We ran r2SCAN-D4//PBE0-D3(BJ) on the gas-phase reaction Be(NMe2)2 → BeH(NMe2) + MeN=CH2 (remark: not checked against measurements) and found that its heat of reaction at 298 K (ΔH, negative if exothermic) is 189.6 kJ/mol.
When a free-standing 4.98 nm thick (111) film of Ag [Fm-3m] (21 atomic layers) is calculated with PBEsol on rescaled r2SCAN geometries, the N(EF) is 0.268 states/(eV atom).
When Na-for-Ta substitution in amorphous Ta2N (mean over sites) is calculated with DFT-r2SCAN (remark: a learned potential made the glass), the net atomic charge of Na from Bader analysis is 0.79 e, the volume assigned to sodium by Bader partitioning of the charge density is 6.8 Å3, the magnetic moment of Na is 0.0 Bohr magnetons and the distance from Na to its nearest neighbor is 2.25 angstrom.
When the reaction Si-C + H2O → Si-OH + H-C of one molecule with one Si-C bond in amorphous Si40C44H60 (SiC:H, [H] = 42 at.%) (at one 1.92 Å bond picked for a low transition state, with the attacked Si bonded to 1 H and 3 C, and the leaving C to 4 Si at angles of 82°, 110° and 130° to the bond) is calculated with r2SCAN+rVV10 (remark: this method missed its lab check on reaction energies; the glass is a bond-switching model), the E(product) − E(empty glass) − E(free molecule) is -1.12 eV.
When the reaction O-H* + Hf(NMe2)4 → O-Hf(NMe2)3* + HNMe2 (Hf(NMe2)4 = tetrakis(dimethylamido)hafnium) at a full inhibitor layer of bis(dimethylamino)dimethylsilane (bound by SiMe2(NMe2)2 + H* → SiC4H12N* + C2H7N; 2.0 per nm²), less one molecule per cell, on β-Si3N4(0001) surface with OH and NH densities of 6.0 and 6.0 nm⁻², respectively (1.50 nm² cell) is calculated with HSE06-D3(BJ)//r2SCAN+rVV10 (remark: not checked against measurements; the separated products may be too high; the slab has a lower form), the ΔEr for non-interacting reactants going to non-interacting products is -1.80 eV.
When Al–ligand bond cleavage on Al-terminated Al3Ta(110) (Al(CH3CH(CH2)CH3)I* → AlI* + CH3CH(CH2)CH3*) is calculated with rev-vdW-DF2 (remark: this method missed its lab check), the energy barrier for the surface reaction from the adsorbed initial state is 0.68 eV.
We ran transition-state theory on r2SCAN+rVV10 on the reaction MoHOBr2* + H2 → MoH2Br2(OH)* on Si(100)-(2×1), with one H on each dimer atom, carrying the product of MoO2Br2 → MoOBr2(H)* + O* (with what it took from the surface in brackets) (1.18 nm² cell, gas at 10 Pa) (remark: not checked against measurements; a higher saddle may lie on the way; the product can fall back, so it assumes a further step that takes 1 s; with estimated vibrations) and found that its lg(r_net / s⁻¹) per site, competing pathways excluded, T = 150 °C is -18.4, its lg(r_net / s⁻¹) per site, competing pathways excluded, T = 250 °C is -17.1, its lg(r_net / s⁻¹) per site, competing pathways excluded, T = 350 °C is -16.2 and its lg(r_net / s⁻¹) per site, competing pathways excluded, T = 450 °C is -15.6.
When the point defect Cl_N in gallium mononitride (charge +2) is calculated with DFT-r2SCAN, the on-site IFC of Cl (softest axis) is 9.2 eV/Å², the on-site IFC of Cl (intermediate axis) is 9.3 eV/Å² and the maximum principal value of the onsite force-constant tensor Φii of the chlorine atom is 9.3 eV/Å².